Computed values

Crystal, Space group, Case, experimental value, Method, Result
rock-salt calcium monotelluride, #225, -, -, PET-OMAD-S (machine-learned potential), longitudinal wave velocity of the polycrystalline aggregate 4.128 km s⁻¹; polycrystalline transverse sound velocity 2.395 km s⁻¹; Debye temperature derived from elastic moduli 251.5 K
RbRhS₂, #164, -, -, r²SCAN+D3(BJ)-ATM, average electron effective mass 0.46 m₀
WAlO₄, #65, -, -, GGA-PBEsol, frequency of the lowest Γ-point optical mode (negative values denote imaginary frequencies) 150.1 cm⁻¹
Sr₂SeH₂, #139, -, -, r²SCAN-L, orientationally averaged effective hole mass (harmonic average) 0.981 m₀
Ta2W2Nb, I4mm, -, -, DFT-LDA, density of electronic states g(E) within roughly 0.2 eV on either side of the Fermi level 0.858 states/eV per atom
Ba₂OTe, #129, -, optical gap = 3.0 eV (approximate value), DD-RSH-CAM+SOC, calculated bandgap 2.96 eV
HgIn₄As₄S, #160, -, -, r²SCAN, D_calc 5.862 g/cm3; average nearest-neighbor distance 2.594 angstrom; cell parameter a 4.305 angstrom; length of lattice vector c 52.51 angstrom; mean distance d_avg of the 4 nearest atoms from the As site 2.634 angstrom
Ra₂SrBr₆, #189, -, -, r²SCAN, D_calc 5.492 g/cm3; average nearest-neighbor distance 3.326 angstrom; cell parameter a 8.663 angstrom; length of lattice vector c 4.741 angstrom; mean distance d_avg of the 9 nearest atoms from the Ra site 3.473 angstrom
Cu₄SiP, #166, -, -, r²SCAN, intrinsic resistivity at 300 K 7.1 μΩ cm
AgLi₂PS₄, #121, +2.25% shear deformation between [100] and [001], -, r²SCAN, frequency of the lowest Γ-point optical mode (negative values denote imaginary frequencies) 52.42 cm⁻¹
Li2CdSiSe4, I-4, -1.6% uniaxial strain along [100], -, r²SCAN50, calculated bandgap 5.89 eV
Na2LiInBr2Cl4, P1, +0.8% uniaxial strain along [100], -, r²SCAN, static dielectric constant ε0 6.6